Computed values

crystal, space group, functional, result
LiEuGe2, #62, r2SCAN meta-GGA, resistivity–mean free path product along the worst axis 50.1 ×10⁻¹⁶ Ω m²
KTl3F6, #87, r2SCAN meta-GGA, effective mass of electrons 1.10 mₑ
Na4Fe2O5, #14, r²SCAN+U, net magnetic moment μ 0.0 Bohr magnetons per atom
AgGaSnTe4, I-4, r²SCAN+rVV10, band-gap shift per unit pressure -119 meV/GPa; computed derivative of the band gap with respect to ln V 3.57 eV; computed logarithmic volume derivative of the minimum direct bandgap -0.75 eV; K 30.1 GPa